First-principles data

Crystal, Space group, Theory, Birefringence, Refractive index (RI), measured
LuHfTaO6, P21/c, "HSE06, of the electrons alone, at long wavelengths", 0.056, 2.018, -
monoclinic IrSrBa₂O₆, #12, "HSE06, on the structure from r2SCAN, of the electrons alone, at long wavelengths", 0.026, 2.174, -
monoclinic HfMgLu₂O₆, #14, "r2SCAN, of the electrons alone, at long wavelengths", 0.056, 2.013, -
monoclinic ZrTe₂O₆, #14, "r2SCAN, of the electrons alone, at long wavelengths", 0.239, 2.093, -
Mg2HfZrO6, R3, "HSE06, of the electrons alone, at long wavelengths", 0.130, 1.897, -
GdBO3, Pnma, "HSE06, on the structure from r2SCAN, of the electrons alone, at long wavelengths", 0.080, 1.859, "GdBO3 (phase not stated): refractive index = 1.822 (at 589 nm, middle principal value)"
CaC2-type BaO₂, -, "r2SCAN, of the electrons alone, at long wavelengths", 0.069, 1.832, "refractive index = 1.85 (at 589 nm, greatest principal value)"
Ba3Ag2Sc2O5Te2, I4/mmm, "r2SCAN, of the electrons alone, at long wavelengths", 0.027, 2.427, -
Ba5Sr2O5(O2)2, I4/mmm, "r2SCAN, of the electrons alone, at long wavelengths", 0.062, 1.918, -
monoclinic TaLaO₄, #4, "r2SCAN, of the electrons alone, at long wavelengths", 0.057, 2.171, -
monoclinic InLa₃O₆, #14, "r2SCAN, of the electrons alone, at long wavelengths", 0.070, 2.096, -
triclinic TaHfLa₂O₇F, #2, "HSE06, of the electrons alone, at long wavelengths", 0.091, 1.955, -
orthorhombic NdAsO₃, #62, "r2SCAN, of the electrons alone, at long wavelengths", 0.100, 2.014, -
monoclinic Hf₃AlLaSr₅Ge₂O₁₈, #8, "r2SCAN, of the electrons alone, at long wavelengths", 0.012, 2.017, -
rhombohedral Sr₃VO₈As, #146, "r2SCAN, of the electrons alone, at long wavelengths", 0.012, 1.835, -
rhombohedral LaAlO3, R-3c, "HSE06, of the electrons alone, at long wavelengths", 0.014, 2.041, "refractive index = 2 (single crystal, at 611 nm)"
monoclinic Zr₂Sb₂O₇, #15, "r2SCAN, of the electrons alone, at long wavelengths", 0.128, 2.276, -
NdBO3, Pnma, "r2SCAN, of the electrons alone, at long wavelengths", 0.095, 1.887, "refractive index = 1.903 (at 589 nm, greatest principal value)"
SrTa2O6, P-31m, "HSE06, of the electrons alone, at long wavelengths", 0.267, 1.884, -
orthorhombic Zr₂MgO₅, #63, "HSE06, of the electrons alone, at long wavelengths", 0.070, 1.878, -
orthorhombic Ta₂CaO₆, #60, "r2SCAN, of the electrons alone, at long wavelengths", 0.098, 2.013, -
triclinic Hf₂Tm₂O₇, #1, "HSE06, of the electrons alone, at long wavelengths", 0.045, 1.991, -
orthorhombic WY₂O₆, #19, "HSE06, of the electrons alone, at long wavelengths", 0.028, 2.010, -
Ra3(AsO4)2, P-3m1, "r2SCAN, of the electrons alone, at long wavelengths", 0.052, 1.755, -
monoclinic TaAlO₄, #12, "r2SCAN, of the electrons alone, at long wavelengths", 0.087, 1.910, -
monoclinic AlYCaGeO₆, #7, "HSE06, of the electrons alone, at long wavelengths", 0.015, 1.920, -
SrTh(BO3)2, Pmn21, "HSE06, of the electrons alone, at long wavelengths", 0.119, 1.798, -
YAlO3, Pnma, "r2SCAN, of the electrons alone, at long wavelengths", 0.032, 1.960, "size of the birefringence = 0.017 (single crystal, at 589 nm), refractive index = 1.95 (single crystal, at 370 nm, Ce-activated)"
orthorhombic TaAcO₄, #36, "r2SCAN, of the electrons alone, at long wavelengths", 0.067, 2.128, -
monoclinic WTl₂O₄, #5, "r2SCAN, of the electrons alone, at long wavelengths", 0.049, 2.013, WTl2O4 (phase not stated): refractive index = 2.08 (at 589 nm)
YHfTaO6, P21/c, "r2SCAN, of the electrons alone, at long wavelengths", 0.055, 2.077, -